crystal & case & method & remark & result \\
\hline
hydroxylated MgO(111), with 13.1 bridging OH per nm² & Cl atom (bonded to Ti; accepting an H bond from O; one of 4 alike) of intact adsorbed TiCl4, coverage 1.09 per nm² & PBEsol ΔSCF on r2SCAN+rVV10 geometries & its lab check passed, but had no case like this; a bond of the surface opens & core-level Cl 2p3/2 binding energy (from the vacuum level of the adsorbate-free surface, calibrated to one measured line) 201.07 eV \\
bare monoclinic HfO2(-111) & Cl atom (bonded to Zr, and to 2 Hf of the surface) of intact adsorbed ZrCl4, coverage 0.76 per nm² & PBEsol ΔSCF on r2SCAN+rVV10 geometries & its lab check passed, but had no case like this; partly dissociated, with a bond stretched by over 18% & core-level Cl 2p3/2 binding energy (from the vacuum level of the adsorbate-free surface, calibrated to one measured line) 203.78 eV \\
Ru(0001) surface with a monolayer of hydrogen adsorbed at fcc hollow sites & Cl atom (bonded to Al; one of 3 alike) of intact adsorbed AlCl3, adsorbate coverage of 0.99 per nm² & PBEsol ΔSCF on r2SCAN+rVV10 geometries & its lab check passed, but had no case like this & core-level Cl 2p3/2 binding energy (from the Fermi level, calibrated to one measured line) 197.92 eV \\
bare RuAl(110) surface & Cl atom (bonded to Ta) of intact adsorbed TaCl5, adsorbate coverage of 1.00 per nm² & r2SCAN ΔSCF on r2SCAN+rVV10 geometries & its lab check passed, but had no case like this; at best metastable, as a reacted form is lower; a charge-transfer final state, so the main line may lie higher & core-level Cl 2p3/2 binding energy (from the Fermi level, calibrated to one measured line) 197.58 eV \\
bare Rh(111) surface & Cl atom (bonded to 3 Rh of the surface) of reacted NbCl5 (split into Cl4Nb (on Rh) and Cl (on Rh)), adsorbate coverage of 1.01 per nm² & RPBE ΔSCF on r2SCAN+rVV10 geometries & its lab check passed, but had no case like this; other products may be lower & core-level Cl 2p3/2 binding energy (from the Fermi level, calibrated to one measured line) 198.66 eV \\
bare Cu(111) surface & Cl atom (bonded to 3 Cu of the surface; one of 2 alike) of reacted Cl2 (split into 2 × Cl (on Cu)), adsorbate coverage of 1.14 per nm² & r2SCAN ΔSCF on r2SCAN+rVV10 geometries & other products may be lower & core-level Cl 2p3/2 binding energy (from the Fermi level, calibrated to one measured line) 198.29 eV \\
hydroxylated wurtzite ZnO(0001), with 5.6 bridging OH per nm² & Cl atom (in Cl3Zr; bonded to Zr) of the adsorbed product of the step O-H* + ZrCl4 → O-ZrCl3* + HCl, coverage 0.92 per nm² & HSE06 ΔSCF on r2SCAN+rVV10 geometries & its lab check passed, but had no case like this; the slab has an unscreened polarization field; the slab's own field lowers the top's lines by roughly 0.2 eV against the substrate's; the product may have lower forms & core-level Cl 2p3/2 binding energy (from the vacuum level of the adsorbate-free surface, calibrated to one measured line) 201.84 eV \\
amorphous InGaZnO₄ surface with OH at an areal density of 6.9 nm⁻² & Cl atom (bonded to Zr; accepting an H bond from O; Cl-Zr 2.44 Å) of intact adsorbed ZrCl4, adsorbate coverage of 0.86 per nm² & HSE06 ΔSCF on r2SCAN+rVV10 geometries & its lab check passed, but had no case like this; one small patch, and a learned potential made the glass; the surface is metastable, as it has a lower form; a bond of the surface opens & core-level Cl 2p3/2 binding energy (from the vacuum level of the adsorbate-free surface, calibrated to one measured line) 202.44 eV \\
clean (0001)-oriented α-Al₂O₃ surface & Cl atom (in Cl2HSi; bonded to Si, and to Al of the surface; one of 2 alike) of reacted SiHCl3 (split into Cl2HSi (on Al and O) and Cl (on Al)), adsorbate coverage of 0.73 per nm² & r2SCAN ΔSCF on r2SCAN+rVV10 geometries & its lab check passed, but had no case like this; other products may be lower & core-level Cl 2p3/2 binding energy (from the vacuum level of the adsorbate-free surface, calibrated to one measured line) 205.94 eV \\
bare Mo(110) surface & Cl atom (bonded to 3 Mo of the surface) of the adsorbed product of the step BCl3 → BCl2* + Cl*, adsorbate coverage of 0.89 per nm² & PBEsol ΔSCF on r2SCAN+rVV10 geometries & its lab check passed, but had no case like this; the product may have lower forms & core-level Cl 2p3/2 binding energy (from the Fermi level, calibrated to one measured line) 199.47 eV \\
Ir(111) slab with a p(2×2) array of O adatoms in threefold fcc positions (¼ monolayer) & Cl atom (bonded to B, and to Ir of the surface; one of 2 alike) of intact adsorbed BCl3, adsorbate coverage of 0.98 per nm² & RPBE ΔSCF on r2SCAN+rVV10 geometries & its lab check passed, but had no case like this; partly dissociated, with a bond stretched by over 18%; a bond of the surface opens & core-level Cl 2p3/2 binding energy (from the Fermi level, calibrated to one measured line) 198.18 eV \\
Cl-covered Si(100)-p(2×1) with all dimers doubly occupied (one Cl per dimer Si) & surface Cl atom (bonded to Al of the adsorbate; 2.5 Å above the adsorbate-free surface's top heavy atom) beside reacted AlMe2Cl (split into CH3AlCl2 (with Cl from the slab, with no bond to the surface) and CH3 (on Si)), adsorbate coverage of 0.85 per nm² & r2SCAN ΔSCF on r2SCAN+rVV10 geometries & its lab check passed, but had no case like this; other products may be lower & core-level Cl 2p3/2 binding energy (from the vacuum level of the adsorbate-free surface, calibrated to one measured line) 204.59 eV \\
bare W(110) surface & Cl atom (bonded to H, and to W of the surface) of intact adsorbed HCl, adsorbate coverage of 0.88 per nm² & RPBE ΔSCF on r2SCAN+rVV10 geometries & its lab check passed, but had no case like this; at best metastable, as a reacted form is lower & core-level Cl 2p3/2 binding energy (from the Fermi level, calibrated to one measured line) 200.70 eV \\
bare CoSi₂(111) slab whose topmost trilayer is Si–Co–Si & Cl atom (bonded to Si and Co of the surface) of reacted SiMeCl3 (split into CH3Cl2Si (on Co and Si) and Cl (on Co and Si)), adsorbate coverage of 0.91 per nm² & r2SCAN ΔSCF on r2SCAN+rVV10 geometries & its lab check passed, but had no case like this; other products may be lower & core-level Cl 2p3/2 binding energy (from the Fermi level, calibrated to one measured line) 198.85 eV \\
bare Al(111) surface & Cl atom (in ClMoO2; bonded to Mo) of the adsorbed product of the step MoO2Cl2 → MoO2Cl* + Cl*, adsorbate coverage of 0.91 per nm² & r2SCAN ΔSCF on r2SCAN+rVV10 geometries & its lab check passed, but had no case like this; not fully relaxed in its magnetic state; the product may have lower forms & core-level Cl 2p3/2 binding energy (from the Fermi level, calibrated to one measured line) 198.05 eV \\
clean NiSi(010) (Pnma setting, b the shortest axis) & Cl atom (bonded to Si of the surface) of adsorbed atomic Cl, adsorbate coverage of 0.89 per nm² & r2SCAN ΔSCF on r2SCAN+rVV10 geometries & its lab check passed, but had no case like this; the thin slab distorts; the surface is metastable, as it has a lower form & core-level Cl 2p3/2 binding energy (from the Fermi level, calibrated to one measured line) 198.66 eV \\
amorphous SiO2 with 4.1 Si-CH3 per nm² & Cl atom (in Cl3Hf; bonded to Hf; one of 3 alike) of reacted HfCl4 (split into Cl3Hf (on O) and Cl (on Si)), coverage 0.69 per nm² & r2SCAN ΔSCF on r2SCAN+rVV10 geometries & its lab check passed, but had no case like this; one small patch, and a learned potential made the glass; other products may be lower & core-level Cl 2p3/2 binding energy (from the vacuum level of the adsorbate-free surface, calibrated to one measured line) 204.71 eV \\
bare TiN(100) surface & Cl atom (bonded to Ti of the surface) of reacted SiH2Cl2 (split into ClH2Si (on Ti) and Cl (on Ti)), adsorbate coverage of 0.86 per nm² & r2SCAN ΔSCF on r2SCAN+rVV10 geometries & its lab check passed, but had no case like this; other products may be lower & core-level Cl 2p3/2 binding energy (from the Fermi level, calibrated to one measured line) 198.01 eV \\
hydroxylated hexagonal La₂O₃(0001) with a surface OH concentration of 10.0 × 10¹⁴ cm⁻² & Cl atom (in Cl3Hf; bonded to Hf) of the adsorbed product of the step O-H* + HfCl4 → O-HfCl3* + HCl, adsorbate coverage of 0.83 per nm² & HSE06 ΔSCF on r2SCAN+rVV10 geometries & its lab check passed, but had no case like this; one of several forms of this termination; the surface is metastable, as it has a lower form; the product may have lower forms; a little less sure, as it converged slowly & core-level Cl 2p3/2 binding energy (from the vacuum level of the adsorbate-free surface, calibrated to one measured line) 201.99 eV \\
bare GaAs(110) surface & Cl atom (bonded to Ga of the surface) of reacted SiH2Cl2 (split into ClH2Si (on As) and Cl (on Ga)), adsorbate coverage of 0.74 per nm² & r2SCAN ΔSCF on r2SCAN+rVV10 geometries & its lab check passed, but had no case like this; other products may be lower & core-level Cl 2p3/2 binding energy (from the vacuum level of the adsorbate-free surface, calibrated to one measured line) 202.89 eV \\
bare β-Si₃N₄ (0001) surface & Cl atom (in Cl3Si; bonded to Si, and to Si of the surface) of reacted SiCl4 (split into Cl3Si (on N and Si) and Cl (on Si)), adsorbate coverage of 0.67 per nm² & HSE06 ΔSCF on r2SCAN+rVV10 geometries & its lab check passed, but had no case like this; the surface is metastable, as it has a lower form; other products may be lower & core-level Cl 2p3/2 binding energy (from the vacuum level of the adsorbate-free surface, calibrated to one measured line) 206.65 eV \\
bare GaN(10-10) & Cl atom (in Cl2MoO2; bonded to Mo) of reacted MoO2Cl2 (split into ClMoO2 (on Ga and N) and Cl (on Ga)), coverage 1.01 per nm² & PBEsol ΔSCF on r2SCAN+rVV10 geometries & its lab check passed, but had no case like this; other products may be lower; less sure, as electrons probably drifted into a level that the hole pulls down & core-level Cl 2p3/2 binding energy (from the vacuum level of the adsorbate-free surface, calibrated to one measured line) 204.12 eV \\
bare C54-TiSi2(001) & Cl atom (bonded to Al, and to Ti of the surface) of intact adsorbed AlMe2Cl, coverage 0.64 per nm² & RPBE ΔSCF on r2SCAN+rVV10 geometries & its lab check passed, but had no case like this; the thin slab distorts; the surface is metastable, as it has a lower form; at best metastable, as a reacted form is lower & core-level Cl 2p3/2 binding energy (from the Fermi level, calibrated to one measured line) 199.40 eV \\
gaseous indium trichloride (InCl3) & Cl atom (bonded to In; one of 3 alike), one molecule in free space & RPBE ΔSCF on r2SCAN+rVV10 geometries & its lab check passed, but lacked some of these elements & core-level Cl 2p3/2 binding energy (from the vacuum level, calibrated to one measured line) 205.83 eV; core-level Cl 2p3/2 binding-energy shift (relative to Cl bonded to H in gaseous HCl) -1.55 eV \\
p(2×2) asymmetric-dimer reconstruction of clean Ge(100) & Cl atom (bonded to Ge of the surface) of reacted SiH2Cl2 (split into ClH2Si (on Ge) and Cl (on Ge)), adsorbate coverage of 0.78 per nm² & PBEsol ΔSCF on r2SCAN+rVV10 geometries & its lab check passed, but had no case like this; other products may be lower & core-level Cl 2p3/2 binding energy (from the vacuum level of the adsorbate-free surface, calibrated to one measured line) 203.10 eV \\
gaseous germanium tetrachloride (GeCl4) & Cl atom (bonded to Ge; one of 4 alike), one molecule in free space & r2SCAN ΔSCF on r2SCAN+rVV10 geometries & - & core-level Cl 2p3/2 binding energy (from the vacuum level, calibrated to one measured line) 206.52 eV; core-level Cl 2p3/2 binding-energy shift (relative to Cl bonded to H in gaseous HCl) -0.87 eV; initial-state part of the Cl 2p3/2 shift (relative to Cl bonded to H in gaseous HCl) 0.51 eV; final-state (screening) part of the Cl 2p3/2 shift (relative to Cl bonded to H in gaseous HCl) -1.38 eV \\
(111)-oriented bixbyite In₂O₃ with a bare surface & Cl atom (bonded to 3 In of the surface) of the adsorbed product of the step MoO2Cl2 → MoO2Cl* + Cl*, adsorbate coverage of 0.56 per nm² & HSE06 ΔSCF on r2SCAN+rVV10 geometries & its lab check passed, but had no case like this; the product may have lower forms & core-level Cl 2p3/2 binding energy (from the vacuum level of the adsorbate-free surface, calibrated to one measured line) 204.55 eV \\
clean rutile TiO₂(110) & Cl atom (in ClMoO2; bonded to Mo, and to Ti of the surface) of the adsorbed product of the step MoO2Cl2 → MoO2Cl* + Cl*, adsorbate coverage of 0.87 per nm² & r2SCAN ΔSCF on r2SCAN+rVV10 geometries & its lab check passed, but had no case like this; the product may have lower forms & core-level Cl 2p3/2 binding energy (from the vacuum level of the adsorbate-free surface, calibrated to one measured line) 204.43 eV \\